{"formula": "monoclinic Re₂MoS₅Se", "sg": "#8", "xc": "r2SCAN+D3(BJ)", "electron effective mass [m₀]": 0.80}
{"formula": "monoclinic Li₂SiSe₃", "sg": "#9", "case": "on the lattice of Li2SiS3", "xc": "DD-r2SCANH+SOC", "computed E_gap [eV]": 3.68}
{"formula": "hexagonal Sr₂LaSi₆", "sg": "#191", "xc": "OFR2", "computed E_gap [eV]": 0.00}
{"formula": "Nb6C2ON3", "sg": "Cm", "xc": "RPA@r2SCAN", "formation enthalpy [eV/atom]": -1.07}